| compound | space group | case | theory | remark | result |
|---|---|---|---|---|---|
| ZnKN3O6 | R3 | constrained to the KCdN3O6 lattice | hybrid DFT (HSE06) | - | computed band gap E_g 4.1 eV |
| Mg3S2Se | R3m | - | DFT (LDA) | - | formation energy per atom -1.4 eV/atom |
| barium cadmium antimonide Ba2CdSb2 | Cmc2_1 | - | DFT (r2SCAN) | - | electron band mass 0.20 m_e |
| RuTiZrCa3O9 | Amm2 | - | MACE-MPA-0 (machine-learned potential) | - | cell volume per atom 13 A^3/atom |
| manganese tungsten phosphide MnWP2 | P6_3/mmc | - | DFT (LDA) | - | lowest optical phonon frequency at Γ (imaginary shown as negative) 108.5 cm^-1 |
| lithium molybdenum sulfide Li2MoS4 | Fd-3m | - | PET-OMAD-S (machine-learned potential) | - | polycrystalline longitudinal sound velocity 4.711 km/s; transverse acoustic velocity v_T in polycrystalline form 2.480 km/s; Debye characteristic temperature from elastic data 307.4 K |
| AuSi4 | Ccce | - | WC | doubtful: the k-mesh, or the interpolation on it, may be too coarse | mean density of states in a window of roughly ±0.2 eV centred on E_F 0.402 states/eV per atom |
| Mn-Co-Sn compound Mn2CoSn | F-43m | under an applied pressure of 10 GPa | PET-OMat-S (machine-learned potential) | - | cell volume per atom 13 A^3/atom |
| CuClI | P-1 | uniaxial strain ∥ [100]: +1.5% | PBEsol+D3(BJ) | - | computed band gap E_g 0.0 eV |
| KNa2Au3AsP | P1 | - | DFT (r2SCAN) | - | computed band gap E_g 0.4 eV |
| ZrPdCuIn | F-43m | - | PET-OMat-S (machine-learned potential) | - | cell volume per atom 17 A^3/atom |
| hafnium palladium silicide Hf2Pd3Si4 | P-3m1 | - | WC | - | mean density of states in a window of roughly ±0.2 eV centred on E_F 0.427 states/eV per atom |
| copper gold aluminum selenide CuAuAl2Se4 | I-4 | - | hybrid DFT (HSE06) | - | cell volume per atom 23 A^3/atom |
| palladium telluride Pd8Te | I4/mmm | uniaxial strain ∥ [110]: +1.5% | MACE-MPA-0 (machine-learned potential) | - | cell volume per atom 16 A^3/atom |
| ordered Hf0.5Zr0.5SiC2 | P3m1 | +4.5% (0001) biaxial strain, out-of-plane dimension fixed | DFT (r2SCAN) | - | median photon energy hν for optical transitions 4.566 eV; elastic strain energy 59.02 meV/atom; average of the two in-plane principal stresses (tension taken as positive) 14.52 GPa |
| GaIn5P3Sb3 | Pmm2 | - | DFT-PBEsol | - | cell volume per atom 29 A^3/atom |